Computed values

Within GGA-PBEsol, Na in P63/mmc (r2SCAN structure) is found to have a mean Fermi velocity vF of 10.3 ×10⁵ m/s.
Within GGA-PBEsol, the silver bismuth sulfide AgBi6S9 in C2/m, no. 12 (r2SCAN cell and atomic positions, with c > a > b) (remark: without dispersion, so weakly bound layers or chains may lie too far apart) is found to have a mean Fermi velocity vF of 6.76 ×10⁵ m/s.